DFT results

compound & method & remark & segregation energy from its most stable site in bulk Mo (negative if bound) [eV] \\
\hline
boundary diffusion of Si along the Σ13 (431)[-111] symmetric tilt GB in body-centered cubic Mo & PBEsol & the same calculation in r2SCAN missed its lab check & -0.69 \\